DFT results

[DFT-PBE] rutile germanium dioxide, +2% strain along [001], no Poisson relaxation: harmonic average of the effective mass of holes over crystal directions = 1.415 m₀, strain energy Es = 5.567 meV atom⁻¹, uniaxial stress (+ tensile, − compressive) = 8.776 GPa
[DFT-PBEsol] ZrGeO4 (space group R-3m): harmonic average of the effective mass of holes over crystal directions = 0.947 m₀
[DFT (LDA)] scandium gallium aluminum nitride (ScGa3Al2N6) (space group P3m1): harmonic average of the effective mass of holes over crystal directions = 0.808 m₀
[vdW-DF-cx] cesium gold oxide (CsAu3O2) (space group P-3m1) (remark: doubtful: it relaxed to a cell whose proportions differ from the given one's by over 8%): harmonic average of the effective mass of holes over crystal directions = 0.458 m₀